Computed values

We ran HSE06 ΔSCF on r²SCAN+rVV10 geometries on a C atom (in C7H6O; bonded to H and 2 C; one of 5 alike) of reacted benzaldehyde (turned into C8H9O (with CH3 from the slab, on Si)) on SiO$_{2}$ (amorphous, Si-CH$_{3}$ coverage 4.1 nm⁻²) (adsorbed at a surface density of 0.69 × 10¹⁴ per cm²) (remark: not checked against measurements; one small patch, and a learned potential made the glass; other products may be lower) and found that its core-level C 1s binding-energy shift (relative to C bonded to H and 2 C in gaseous benzaldehyde, a mean over 5 such atoms) is -1.60 eV.
When a C atom (bonded to 3 H and N; 1.7 Å above the adsorbate-free surface's top heavy atom) of intact adsorbed HfCp(NMe2)3 on fluorinated m-HfO$_{2}$($\bar{1}$11) at a coverage of 18.3 F atoms nm⁻² (adsorbed at a surface density of 0.76 × 10¹⁴ per cm²) is calculated with PBEsol ΔSCF on r²SCAN+rVV10 geometries (remark: not checked against measurements; the surface is metastable, as it has a lower form; a bond of the surface opens), the core-level C 1s binding-energy shift (relative to C bonded to 3 H and N in gaseous HfCp(NMe2)3) is 0.63 eV.